{"compound": "AlAu₆La₂", "space_group": "#164", "method": "LDA", "remark": "doubtful", "density of states within about 0.2 eV of the Fermi energy [states/eV per atom]": 0.415}
{"compound": "Ta₂Si (ditantalum silicide)", "space_group": "#140", "system": "+2.4% [110] uniaxial strain, lateral dimensions fixed", "method": "rev-vdW-DF2", "density of states within about 0.2 eV of the Fermi energy [states/eV per atom]": 0.559}